Calculated properties

GGA-PBEsol gives GaInNSb in No. 156 ((0001)-plane biaxial strain: -1%) an a of 3.832 Å, a c lattice constant of 6.657 Å, a mass density of 6.284 g/cm^3, a ⟨dNN⟩ of 2.176 Å, a minimum distance from Sb to its nearest neighbors of 2.570 Å and a distance from Sb to its farthest first-shell neighbor of 2.883 Å.